DFT results

Task: estimate the TASK result for near-interface oxygen vacancy in a-SiO₂/a-InGaZnO₄, structural model 2 (distance from interface 1 into the amorphous InGaZnO₄: 3.2 Å) (remark: one site in one model; one charge is only metastable; the defect moves or rebonds away from this site; an unsure charge correction; a lower structure may be missing; the same calculation in HSE06 missed its lab check).
Answer: +2/+1 CTL referenced to the VBM of amorphous InGaZnO₄ 3.73 eV

Task: estimate the TASK result for Zn_Hf point defect close to the interface of amorphous HfO₂ on amorphous InGaZnO₄ (interface 2, depth 0.5 Å into a-HfO₂, 8 oxygen neighbors) (remark: one site in one model; a metastable level in HSE06; the glass itself may hold the carrier; the same calculation in HSE06 missed its lab check).
Answer: -1/-2 CTL referenced to the VBM of amorphous InGaZnO₄ 0.74 eV

Task: estimate the TASK result for N on O's site with added H near the interface of amorphous Al2O3 on amorphous InGaZnO4 (6.5 Å into the amorphous InGaZnO4 from interface 1) (remark: one site in one model; the passivant doesn't stay bonded at the defect; includes a wider rearrangement of the stack; an unsure charge correction; its depth differs with its charge; the same calculation in HSE06 missed its lab check).
Answer: +6/+3 CTL referenced to the VBM of amorphous InGaZnO₄ 1.12 eV